{"formula": "rutile GeO2", "sg": "P42/mnm", "case": "As on Ge's site, charge 0, spin 1/2, about D2h symmetry, nucleus: Ge with 6 O at 1.86 to 1.91 Å, 3.45 Å from the atom with the most spin, mean of 4 alike", "xc": "HSE06 hybrid DFT", "remark": "this charge is never the stable one", "quadrupole coupling eQVzz/h of ⁷³Ge [MHz]": 19.0, "field-gradient asymmetry η": 0.64, "net spin on the atom (in its Voronoi cell) [electrons]": 0.005, "net s spin on the atom (in its PAW sphere) [electrons]": 0.005, "net p spin on the atom (in its PAW sphere) [electrons]": 0.001, "net d spin on the atom (in its PAW sphere) [electrons]": 0.001}